Calculated properties

When a Si_C-P_C pair in 4H-SiC in P6₃mc, No. 186 (4H polytype, charge state +1, first C site: 4 Si neighbours at 1.88–1.90 Å, second C site: 4 Si neighbours at 1.89 Å) is calculated with DFT (r2SCAN) (remark: such values missed their lab check; the frozen core may make Si's shifts 10 to 20% too large), the initial-state Si 2p binding-energy shift from the perfect crystal (one atom 3.5 Å from the defect's centre, the higher in value of 2 sorts there) is 0.38 eV and the initial-state Si 2p binding-energy shift from the perfect crystal (one atom 4.5 Å from the defect's centre) is 0.43 eV.